Calculated properties

Crystal; Space group; System; Method; Remark; Result
Ca2TiSnO6; P4/mmm, no. 123; -; PBE; -; direction-averaged hole mass mh (harmonic mean) 1.225 m_0
ZnPbPAs; P3m1, no. 156; -; PBE; -; calculated band gap 0.0 eV
GeSi9; R3m, no. 160; -; RPBE; doubtful: it includes the strain energy of another functional's geometry; formation energy 0.0 eV per atom
zirconium disulphide; -; freestanding sheet, uniaxial ε = -0.75% along the shortest lattice translation; PBE0@PBE; -; CBM depth below vacuum 4.5 eV
ZrSnS4; P-3m1; -; PBE+D3(BJ); without LO-TO splitting; maximum zone-center phonon frequency (no LO-TO splitting) 354 cm⁻¹
Fe2Co4PbSi; R-3m; +1% biaxial strain in the (0001) plane; PET-OMat-S (machine-learned potential); -; atomic volume 13 Å3/atom
barium disulfide; C2/c, no. 15; +6.75% shear deformation between [100] and [010]; AM05; -; "ΔE vs. the undeformed cell 4.810 meV/atom; shear stress 0.796 GPa"
Sn3Si2; R3m, no. 160; -; PBE; -; atomic volume 30 Å3/atom
TiLi3; Pm-3m, no. 221; -; r2SCAN; -; "density of electronic states g(E) within roughly 0.2 eV on either side of the Fermi level 1.036 states/eV per atom; mean Fermi speed 1.960 10⁵ m/s"
SrGeCO; P3m1, no. 156; -; r2SCAN; -; "density of electronic states g(E) within roughly 0.2 eV on either side of the Fermi level 0.934 states/eV per atom; mean Fermi speed 2.025 10⁵ m/s"
RbNaO; P4/nmm, no. 129; -; PET-OMat-S (machine-learned potential); -; atomic volume 24 Å3/atom
MgAlCH; P4/mmm, no. 123; -; SevenNet-l3i5 (machine-learned potential); without LO-TO splitting; maximum zone-center phonon frequency (no LO-TO splitting) 858 cm⁻¹
Au5HCl4; I4/mmm; at 1.5 GPa; r²SCAN+D4; -; calculated direct band gap 0.242 eV
YInSi2O7; C2, no. 5; -3% uniaxial deformation along [001]; GLLB-SC; -; calculated band gap 6.4 eV
Li2NbOsS6; R-3, no. 148; -; PBEsol; -; atomic volume 17 Å3/atom
Ba3GeTe4; Pm-3m; -; PBEsol; -; single-crystal elastic constant C44 9.41 GPa